DFT results

BaLaCu2Ge2 [P-3m1] | HSE12+SOC | calculated energy gap: 0.00 eV
HfIn2 [P4/mmm] | DFT (PBEsol) | elastic constant C13: 59.73 GPa | elastic constant C33: 171.2 GPa | elastic constant C44: 20.65 GPa | polarization-averaged intraband plasma energy: 5.282 eV | basal-plane Drude plasma energy ħω_p: 5.783 eV | c-axis Drude plasma frequency: 4.101 eV
trigonal Al2BPAs2 [#156], biaxially strained by +0.5% in the (0001) plane | r2SCAN meta-GGA | a-axis lattice constant: 3.777 Å | lattice constant c: 9.363 Å | D_calc: 3.526 g/cm³ | average nearest-neighbor distance: 2.255 Å | d_min(Al–first shell): 2.363 Å | d_max from Al to its first coordination shell: 2.428 Å
ScPtZn [I4mm] | WC | calculated energy gap: 0.00 eV